compound & space group & system & method & remark & result \\
\hline
OSiO* dissociation to SiO* + O* at the (321) surface of molybdenum & - & - & optB88-vdW//rev-vdW-DF2 & not checked against measurements & ΔE_rxn (species adsorbed separately) -0.81 eV \\
zinc-blende SiGe & F-43m & interstitial F, an ordered alloy, charge 0, spin 1/2, about Cs symmetry, nucleus: Si with 4 Ge at 2.38 to 2.40 Å, 5.51 Å from the atom with the most spin, mean of 2 alike & DD-PBE0 on HSE06 geometries & this charge is never the stable one; the isotropic part lacks core polarization & ²⁹Si a_iso -30.1 MHz; b(²⁹Si) (A∥ = a + 2b) -2.33 MHz \\
amorphous SiO2 with a surface OH density of 4.1 nm⁻² & - & band of the O-H stretch of hydrogen-bonded OH bonded to Si (the lower in wavenumber of 2 such; one mode per cell) at the reacting site before the step O-H* + SiMe3(NMe2) → O-SiMe2(NMe2)* + CH4, 1.5 nm² cell & rev-vdW-DF2 & such values missed their lab check in r2SCAN+rVV10; one small patch, and a learned potential made the glass & harmonic frequency 3288 cm^-1 \\
an adlayer of atomic F on Al/Co-terminated CoAl(110) & - & 0.91 nm² cell & r2SCAN+rVV10//rev-vdW-DF2 & not checked against measurements; lies above a mixture of thinner and denser layers in rev-vdW-DF2; the slab's lower magnetic state isn't used & mean energy of formation per adsorbate from F2(g) at 6.6 per nm² -3.95 eV \\
amorphous HfO2 with 6.7 OH per nm² & - & reaction MoO2Cl2 → MoO2Cl* + Cl* at a full inhibitor layer of ethanol (bound by EtOH + OH* → C2H5O* + H2O; 5.9 per nm²), 1.19 nm² cell & optB88-vdW//r2SCAN+rVV10 & not checked against measurements; one patch of a glass that a learned potential made & apparent activation energy relative to the separated reactants 0.59 eV; transition-state energy relative to the adsorbed state 1.28 eV; change in transition-state energy due to the inhibitor (inhibited − uninhibited, most favorable site on each) 2.11 eV; E(adsorbed products) − E(separated reactants) 0.49 eV \\
gas-phase dissociation C6H6 → Ph + H & - & parent molecule: benzene & B2GP-PLYP-D3(BJ)//ωB97X-D3(BJ) & not checked against measurements & dissociation energy at 0 K 4.77 eV \\
the gas-phase reaction SiMe3(NHMe) → SiMe3 + NHMe & - & - & ωB97M-V//PBE0-D3(BJ) & not checked against measurements & bond dissociation enthalpy at 298 K 429.8 kJ/mol; G(products) − G(reactants) at 298 K and 1 bar 380 kJ/mol; G(products) − G(reactants) at 500 K and 1 bar 345 kJ/mol; G(products) − G(reactants) at 700 K and 1 bar 310 kJ/mol \\
a-InGaO (In:Ga = 1:1) & - & Ga atom (bonded to 4 O at 1.82 to 1.92 Å), defect-free, quenched sample 3 & r2SCAN with semicore states & such values missed their lab check; a learned potential made the glass & ⁷¹Ga NMR quadrupolar coupling parameter C_Q 25.4 MHz \\